Compound & Symmetry & Case & Functional & Remark & Result & measured \\
\hline
As1 Hg1 O1 Se1 & #5 & - & PBEsol & - & volumetric mass density 7.361 g/cm3; mean nearest-neighbor separation 2.192 Å; a 5.668 Å; cell parameter along the b axis 5.386 Å; unit-cell edge length c 11.23 Å; ∠(a, c) of the conventional cell 102.9 degrees & - \\
Al1 Ge1 Mn1 & #62 & - & r²SCAN & - & volumetric mass density 6.669 g/cm3; mean nearest-neighbor separation 2.518 Å; a 6.185 Å; cell parameter along the b axis 3.109 Å; unit-cell edge length c 8.005 Å; average distance from the Ge site to its 14 nearest neighbors 2.746 Å & Al1 Ge1 Mn1 (tetragonal, P4/nmm): density = 5.65 g/cm³ \\
Cd1 O1 & #160 & - & r²SCAN & - & volumetric mass density 6.539 g/cm3; mean nearest-neighbor separation 2.194 Å; a 3.608 Å; unit-cell edge length c 34.71 Å; average distance from the Cd site to its 4 nearest neighbors 2.196 Å & Cd1 O1 (rock-salt, Fm-3m): density = 8.15 g/cm³ \\
orthorhombic GeTe & - & - & PBEsol & - & volumetric mass density 6.292 g/cm3; mean nearest-neighbor separation 2.877 Å; a 7.263 Å; cell parameter along the b axis 4.092 Å; unit-cell edge length c 7.112 Å; average distance from the Ge site to its 8 nearest neighbors 3.147 Å & GeTe (rhombohedral, R3m): density = 6.19 g/cm³ \\
O1 Sb2 Se2 & #12 & - & r²SCAN+D3(BJ) & - & volumetric mass density 5.804 g/cm3; mean nearest-neighbor separation 2.362 Å; a 11.37 Å; cell parameter along the b axis 4.106 Å; unit-cell edge length c 10.53 Å; ∠(a, c) of the conventional cell 103.6 degrees & - \\
BaCaAuGa & R3m & - & r²SCAN & - & volumetric mass density 5.351 g/cm3; mean nearest-neighbor separation 2.964 Å; a 4.594 Å; unit-cell edge length c 22.62 Å; average distance from the Au site to its 3 nearest neighbors 2.652 Å & - \\
TaAgPd & Ama2 & - & PBEsol & - & volumetric mass density 13.73 g/cm3; mean nearest-neighbor separation 2.763 Å; a 4.636 Å; cell parameter along the b axis 4.891 Å; unit-cell edge length c 8.433 Å; mean nearest-neighbour (NN) distance of palladium for a coordination number of 10 2.800 Å & - \\
CdZn3W4O16 & P2 & - & r²SCAN & - & volumetric mass density 7.914 g/cm3; mean nearest-neighbor separation 1.874 Å; a 6.816 Å; cell parameter along the b axis 5.783 Å; unit-cell edge length c 6.925 Å; ∠(a, c) of the conventional cell 92.40 degrees & - \\
CrPdFeNi3 & R3m & - & r²SCAN & not the ground state & volumetric mass density 8.715 g/cm3; mean nearest-neighbor separation 2.471 Å; a 4.760 Å; unit-cell edge length c 11.37 Å; mean nearest-neighbour (NN) distance of nickel for a coordination number of 6 2.367 Å; mean nearest-neighbour (NN) distance of iron for a coordination number of 6 2.341 Å & - \\
B2 Br2 O3 Sn1 & #157 & - & r²SCAN+rVV10 & - & volumetric mass density 4.419 g/cm3; mean nearest-neighbor separation 1.951 Å; a 4.850 Å; unit-cell edge length c 6.421 Å; first-shell ⟨d⟩ at the Br site 2.800 Å & - \\
antiperovskite Sr3NSb & Pm-3m & -3% biaxial strain in the (001) plane & r²SCAN & - & volumetric mass density 4.958 g/cm3; mean nearest-neighbor separation 2.750 Å; minimum first-shell coordination distance d$_{min}$ of Sb 3.563 Å; distance from Sb to its farthest first-shell neighbor 3.641 Å; lattice strain Δd/d$_0$ of the (001) planes 1.222 % & - \\
LaHBrI & P63mc & - & HSE06+D3 & - & volumetric mass density 5.096 g/cm3; mean nearest-neighbor separation 2.772 Å; a 4.155 Å; unit-cell edge length c 15.11 Å; average distance from the La site to its 3 nearest neighbors 2.399 Å & - \\
Cu1 Te1 & #136 & - & r²SCAN & - & volumetric mass density 6.303 g/cm3; mean nearest-neighbor separation 2.535 Å; a 6.844 Å; unit-cell edge length c 4.301 Å; average distance from the Cu site to its 4 nearest neighbors 2.538 Å & Cu1 Te1 (vulcanite, Pmmn): density = 7.1 g/cm³ (calculated from unit cell, X-ray) \\
Co1 Ga2 Se4 & #121 & - & PBEsol & - & volumetric mass density 5.353 g/cm3; mean nearest-neighbor separation 2.368 Å; a 5.395 Å; unit-cell edge length c 10.96 Å; average distance from the Co site to its 4 nearest neighbors 2.344 Å & - \\
Ag1 Cu1 Mg1 Si1 Te4 & #82 & - & r²SCAN & - & volumetric mass density 5.174 g/cm3; mean nearest-neighbor separation 2.614 Å; a 6.250 Å; unit-cell edge length c 12.06 Å; average distance from the Mg site to its 4 nearest neighbors 2.836 Å & - \\
Al1 Te1 & #194 & - & r²SCAN+D3(BJ) & - & volumetric mass density 4.401 g/cm3; mean nearest-neighbor separation 2.808 Å; a 4.864 Å; unit-cell edge length c 5.694 Å; shortest Al nearest-neighbor distance 2.808 Å & - \\
B1 Ba2 O6 Ru1 & #225 & - & HSE06 & not the ground state & volumetric mass density 7.152 g/cm3; mean nearest-neighbor separation 2.022 Å; a 7.652 Å; average distance from the B site to its 6 nearest neighbors 1.830 Å & - \\
N3 Ta1 V2 & #186 & - & r²SCAN & - & volumetric mass density 7.912 g/cm3; mean nearest-neighbor separation 1.884 Å; a 3.055 Å; unit-cell edge length c 16.87 Å; average distance from the V site to its 4 nearest neighbors 1.909 Å & - \\
In2Al3AsP4 & R3m & - & r²SCAN & - & volumetric mass density 3.677 g/cm3; mean nearest-neighbor separation 2.408 Å; a 4.021 Å; unit-cell edge length c 49.29 Å; average distance from the P site to its 4 nearest neighbors 2.455 Å & - \\
Au1 In2 Nb1 & #123 & - & r²SCAN & - & volumetric mass density 11.18 g/cm3; mean nearest-neighbor separation 2.976 Å; a 4.368 Å; unit-cell edge length c 4.045 Å; average distance from the Au site to its 12 nearest neighbors 3.014 Å & - \\
Cu1 Mo2 Ru1 & #65 & - & r²SCAN & - & volumetric mass density 10.51 g/cm3; mean nearest-neighbor separation 2.671 Å; a 5.342 Å; cell parameter along the b axis 7.747 Å; unit-cell edge length c 2.722 Å; average distance from the Mo site to its 12 nearest neighbors 2.711 Å & - \\
CeCoSi2 & Cmcm & - & PBEsol & - & volumetric mass density 6.501 g/cm3; mean nearest-neighbor separation 2.480 Å; a 3.987 Å; cell parameter along the b axis 16.44 Å; unit-cell edge length c 3.979 Å; average distance from the Ce site to its 15 nearest neighbors 3.097 Å & - \\
Co3 Cu1 Ni2 & #123 & - & r²SCAN & - & volumetric mass density 9.141 g/cm3; mean nearest-neighbor separation 2.432 Å; a 2.432 Å; unit-cell edge length c 10.98 Å; average distance from the Cu site to its 12 nearest neighbors 2.518 Å & - \\
Ag5 Pd1 & #155 & - & r²SCAN & - & volumetric mass density 10.62 g/cm3; mean nearest-neighbor separation 2.866 Å; a 4.974 Å; unit-cell edge length c 14.14 Å; average distance from the Pd site to its 12 nearest neighbors 2.874 Å & - \\